Simulation summary

Crystal, System, Method, Remark, Result
OH-terminated α-cristobalite SiO2(101) with 4.9 single Si-OH groups per nm², "band of the O-H stretch of hydrogen-bonded OH bonded to Si (the lower in wavenumber of 2 such; 2 modes per cell) at the reacting site after the step Ge-O-H* + HfCl4 → Ge-O-HfCl3* + HCl (earlier: GeCl4 binds at O-H and loses Cl as HCl, then H2O replaces the grafted group's Cl with OH, releasing HCl (three times)), 1.6 nm² supercell", r²SCAN+rVV10, the product may have lower forms, average length of the stretching bonds 0.977 Å; longitudinal interatomic force constant (Cartesian IFC) of the bond 41.9 eV/Å²; H-bond distance from H to the acceptor Cl or O 1.99 Å
otherwise H-covered Si(110), "band of the antisymmetric Ge-Cl stretch of Cl bonded to Ge (2 modes per cell) at the reacting site after the step GeCl4(g) → GeCl3* + Cl* (at two bonded surface atoms (bare Si and bare Si)), 1.3 nm² cell", DFT-PBEsol, the product may have lower forms, average length of the stretching bonds 2.164 Å
β-Si3N4(0001) covered with NH2 (6.0 nm⁻²) and NH (6.0 nm⁻²), "band of the symmetric N-H stretch of weakly hydrogen-bonded NH2 bonded to Hf and Si (one mode per cell) at the reacting site before the step N-H* + N-HfCl3* → (N)2HfCl2* + HCl (earlier: HfCl4 binds at N-H and loses Cl as HCl), 1.5 nm² supercell", DFT-PBEsol, -, average length of the stretching bonds 1.027 Å
hydroxylated h-La2O3(0001) slab carrying 10.0 OH groups per nm², "band of the O-H stretch of weakly hydrogen-bonded OH bonded to three La (the lower in wavenumber of 2 such; one mode per cell), 1.2 nm² supercell", DFT-PBEsol, one of several forms of this termination, average length of the stretching bonds 0.983 Å
amorphous HfO2 with a surface OH density of 6.7 nm⁻², "band of the O-H stretch of weakly hydrogen-bonded OH bonded to two Hf (the higher in wavenumber of 2 such; 2 modes per cell) at the reacting site after the step O-H* + HfCl4 → O-HfCl3* + HCl, 1.2 nm² supercell", DFT-PBEsol, "one small patch, and a learned potential made the glass; the product may have lower forms", average length of the stretching bonds 0.976 Å
amorphous InGaZnO4 with 6.9 OH per nm², "band of the Ga-O stretch of OH bonded to Ga (one mode per cell) at the reacting site before the step O-H* + SiH3(NiPr2) → O-SiH3* + HNiPr2, 1.2 nm² cell", rev-vdW-DF2, "one small patch, and a learned potential made the glass", average length of the stretching bonds 1.807 Å
bare Ir(111), "band of the Ir-O stretch of O bonded to Ir and Ru (2 modes per cell) at the reacting site after the step RuO4 → RuO3* + O*, 1.0 nm² cell", r²SCAN+rVV10, the product may have lower forms, average length of the stretching bonds 1.999 Å; longitudinal interatomic force constant (Cartesian IFC) of the bond 9.5 eV/Å²
Mo(110) with no preadsorbed species, "band of the Mo-C stretch of C bonded to three Mo and O (one mode per cell) at the reacting site after the step CoCp(CO)2 → Co(C5H5)(CO)* + CO*, 1.1 nm² supercell", rev-vdW-DF2, the product may have lower forms, average length of the stretching bonds 2.190 Å
Ru(0001) with no preadsorbed species, "band of the Ru-C stretch of CH bonded to two C and Ru (mixed with the skeletal bend at CH bonded to two C and Ru; one mode per cell) at the reacting site after the step C5H5* → C5H4* + H* (earlier: Cp is adsorbed alone), 1.0 nm² supercell", DFT-PBEsol, the product may have lower forms, average length of the stretching bonds 2.080 Å